BaSrO2 (R-3m) by Meep, on r2SCAN with the gap of HSE06 -> wire-grid polarizer extinction ratio at 193 nm 11.7 dB, WGP transmission T (λ = 193 nm) 51 %
Ag2Au3Zn3 (P4mm) by Meep, on r2SCAN -> wire-grid polarizer extinction ratio at 193 nm 11.0 dB, WGP transmission T (λ = 193 nm) 23 %
NaCu3Te2 (R-3m, #166) by Meep, on r2SCAN with the gap of HSE06 -> wire-grid polarizer extinction ratio at 193 nm 23.4 dB, WGP transmission T (λ = 193 nm) 31 %
Pb5V3O12 (P6_3/m, #176) by Meep, on r2SCAN with the gap of HSE06 -> wire-grid polarizer extinction ratio at 193 nm 36.0 dB, WGP transmission T (λ = 193 nm) 21 %
In3Te2 (R-3m, #166) by Meep, on r2SCAN -> wire-grid polarizer extinction ratio at 193 nm 12.3 dB, WGP transmission T (λ = 193 nm) 27 %
CuFe2V3O12 (P-1, #2) by Meep, on r2SCAN+U with the gap of HSE06 -> wire-grid polarizer extinction ratio at 193 nm 35.7 dB, WGP transmission T (λ = 193 nm) 29 %
Ba2NiGa (R3m, #160), gap: HSE06, wavelength: 193, period: 100, width: 30, height: 150 by Meep, on PBEsol -> wire-grid polarizer extinction ratio at 193 nm 8.5 dB, WGP transmission T (λ = 193 nm) 21 %
AgRhTe4 (P2_1/c, #14) by Meep, on r2SCAN -> wire-grid polarizer extinction ratio at 193 nm 19.1 dB, WGP transmission T (λ = 193 nm) 28 %
La4SnBi2 (I-42d, #122) by Meep, on r2SCAN+rVV10 -> wire-grid polarizer extinction ratio at 193 nm 14.0 dB, WGP transmission T (λ = 193 nm) 30 %
KAu3Cd2 (Cmcm, #63) by Meep, on r2SCAN -> wire-grid polarizer extinction ratio at 193 nm 2.4 dB, WGP transmission T (λ = 193 nm) 15 %
weberite-type Ba2U2O7, gap: own, wavelength: 193, period: 100, width: 30, height: 150 by Meep, on r2SCAN -> wire-grid polarizer extinction ratio at 193 nm 30.7 dB, WGP transmission T (λ = 193 nm) 31 %
Al5S8 (F-43m, #216) by Meep, on r2SCAN+rVV10 -> wire-grid polarizer extinction ratio at 193 nm 31.8 dB, WGP transmission T (λ = 193 nm) 18 %
BeSiP2 (I-42d) by Meep, on r2SCAN with the gap of HSE06 -> wire-grid polarizer extinction ratio at 193 nm 24.9 dB, WGP transmission T (λ = 193 nm) 40 %
Cu3Ti4O12 (Immm, #71) by Meep, on r2SCAN+U with the gap of HSE06 -> wire-grid polarizer extinction ratio at 193 nm 14.0 dB, WGP transmission T (λ = 193 nm) 27 %
Ga4Te (I4/m, #87), gap: HSE06, wavelength: 193, period: 100, width: 30, height: 300 by Meep, on r2SCAN+rVV10 -> wire-grid polarizer extinction ratio at 193 nm 10.3 dB, WGP transmission T (λ = 193 nm) 20 %
Ca2Cd5 (Ibam), gap: HSE06, wavelength: 193, period: 100, width: 30, height: 150 by an index that was given by hand (remark: with an index that was given by hand) -> wire-grid polarizer extinction ratio at 193 nm -2.6 dB, WGP transmission T (λ = 193 nm) 19 %, n (film, λ = 193 nm) 0.28, 193 nm k value of the film 1.42
ordered BeGe0.5Si0.5N2 (I-4, #82) by Meep, on r2SCAN with the gap of HSE06 -> wire-grid polarizer extinction ratio at 193 nm 5.5 dB, WGP transmission T (λ = 193 nm) 60 %
AlV3O6 (C2, #5), gap: own, wavelength: 193, period: 100, width: 30, height: 150 by Meep, on r2SCAN+U -> wire-grid polarizer extinction ratio at 193 nm 24.1 dB, WGP transmission T (λ = 193 nm) 27 %
MnAsO4 (manganese(III) arsenate) (P2_1/c, #14) by Meep, on r2SCAN+U with the gap of HSE06 -> wire-grid polarizer extinction ratio at 193 nm 16.6 dB, WGP transmission T (λ = 193 nm) 41 %
Cd11In (Amm2, #38) by Meep, on r2SCAN -> wire-grid polarizer extinction ratio at 193 nm -4.3 dB, WGP transmission T (λ = 193 nm) 21 %
La3ScO (Pm-3m, #221) by Meep, on r2SCAN+rVV10 -> wire-grid polarizer extinction ratio at 193 nm 8.9 dB, WGP transmission T (λ = 193 nm) 22 %
tetragonal double perovskite Sr2GaSbO6 by Meep, on r2SCAN+U with the gap of HSE06 -> wire-grid polarizer extinction ratio at 193 nm 7.0 dB, WGP transmission T (λ = 193 nm) 65 %
Ti5Te4 (I4/m, #87) by Meep, on r2SCAN -> wire-grid polarizer extinction ratio at 193 nm 25.8 dB, WGP transmission T (λ = 193 nm) 29 %
Co4Ir5 (Immm, #71) by Meep, on r2SCAN -> wire-grid polarizer extinction ratio at 193 nm 11.4 dB, WGP transmission T (λ = 193 nm) 26 %